{"compound": "antifluorite Mg₂Ge", "space_group": "Fm3̄m", "system": "fixed Mg₂Si cell", "method": "PET-OMat-S (machine-learned potential)", "bulk modulus [GPa]": 58, "experiment": "unstrained Mg2Ge (Fm-3m): bulk modulus = 54.6 GPa (Voigt average from measured stiffnesses)"}
{"compound": "Gd₃Pb₇", "space_group": "Cmmm", "system": "fixed Gd₃Sn₇ cell", "method": "DFT-PBEsol", "bulk modulus [GPa]": 84}
{"compound": "La₂Ga₂In₂O", "space_group": "I4/mmm", "method": "hybrid DFT (HSE06)", "bulk modulus [GPa]": 41}
{"compound": "Cr₅Al₂C₃", "space_group": "R3̄m", "method": "SevenNet-l3i5 (machine-learned potential)", "bulk modulus [GPa]": 199}
{"compound": "In₄Al₂P₃As₃", "space_group": "P3m1", "method": "PET-MAD-S 1.6 (machine-learned potential)", "bulk modulus [GPa]": 65}
{"compound": "Zn₂AlPN₄", "space_group": "I4̄", "method": "DFT-PBEsol", "bulk modulus [GPa]": 199}
{"compound": "ZrNbMnFe", "space_group": "F4̄3m", "method": "PET-OMat-S (machine-learned potential)", "bulk modulus [GPa]": 178}
{"compound": "Pd₂Co₃In₂", "space_group": "C2/m", "method": "MACE-MPA-0 (machine-learned potential)", "bulk modulus [GPa]": 119}
{"compound": "C₁₈H₁₀Br₂N₂", "space_group": "P2₁/c", "method": "rVV10", "bulk modulus [GPa]": 17}
{"compound": "VCuTe₂", "space_group": "P2₁/m", "method": "PET-OMat-S (machine-learned potential)", "bulk modulus [GPa]": 48}
{"compound": "Cs₂BaCd₂Se₄", "space_group": "C2/m", "method": "DFT-PBEsol", "bulk modulus [GPa]": 20}
{"compound": "InGaS3", "space_group": "P63/mmc", "method": "MACE-MPA-0 (machine-learned potential)", "bulk modulus [GPa]": 79}